First-principles data

Within perturbation theory (r²SCAN), Cu4CdZnSn2S8 [P-42m, #111] is found to have an ε_inf specified in the AMSET settings of 9.7.

Within perturbation theory (r²SCAN), CdSb2 [I4122] (temperature: 600, bands: hse06, carriers: electrons, doping: 19) is found to have an ε_inf specified in the AMSET settings of 18.4.

Within perturbation theory (r²SCAN), BaCu2O4 [Cmmm, #65] (temperature: 900, bands: hse06, carriers: electrons, doping: 19) is found to have an ε_inf specified in the AMSET settings of 4.7.

Within perturbation theory (r²SCAN), LiMoO2 [P-1] is found to have an ε_inf specified in the AMSET settings of 9.2.

Within perturbation theory (r²SCAN), Sc6MoO12 [R-3, #148] is found to have an ε_inf specified in the AMSET settings of 5.1.

CuAgAsP3 [P21/c] was studied in perturbation theory (r²SCAN), where its ε_inf specified in the AMSET settings equals 15.5.

Within perturbation theory (r²SCAN+U), CuTeCl5 [P4/n, #85] (temperature: 300, bands: hse06, carriers: electrons, doping: 19) is found to have an ε_inf specified in the AMSET settings of 5.0.

Within perturbation theory (r²SCAN), Cd2AuGaTe4 [I-42m, #121] (temperature: 300, bands: hse06, carriers: electrons, doping: 19) is found to have an ε_inf specified in the AMSET settings of 10.6.

Within perturbation theory (r²SCAN), Cu2HgTiTe4 [P-42m] (temperature: 900, bands: hse06, carriers: electrons, doping: 19) is found to have an ε_inf specified in the AMSET settings of 9.2.

Within perturbation theory (r²SCAN), CdZnSb2 [Pca21, #29] (temperature: 600, bands: hse06, carriers: holes, doping: 19) is found to have an ε_inf specified in the AMSET settings of 21.5.

Within perturbation theory (r²SCAN), ZnTe2 [Pa-3] (temperature: 600, bands: hse06, carriers: electrons, doping: 19) is found to have an ε_inf specified in the AMSET settings of 16.0.

Zn13Sb10 [C2] (temperature: 600, bands: hse06, carriers: holes, doping: 19) was studied in perturbation theory (r²SCAN), where its ε_inf specified in the AMSET settings equals 25.2.

ZnGeN2 [I-42d, #122] (temperature: 300, bands: hse06, carriers: holes, doping: 19) was studied in perturbation theory (r²SCAN), where its ε_inf specified in the AMSET settings equals 5.6.

Sn5SeS4 [Ama2, #40] (temperature: 600, bands: hse06, carriers: holes, doping: 19) was studied in perturbation theory (r²SCAN), where its ε_inf specified in the AMSET settings equals 11.9.

Within perturbation theory (r²SCAN), Se8S [P2/c, #13] (temperature: 600, bands: hse06, carriers: electrons, doping: 19) is found to have an ε_inf specified in the AMSET settings of 8.5.

Si2TeS [P1, #1] (temperature: 900, bands: hse06, carriers: holes, doping: 19) was studied in perturbation theory (r²SCAN), where its ε_inf specified in the AMSET settings equals 8.4.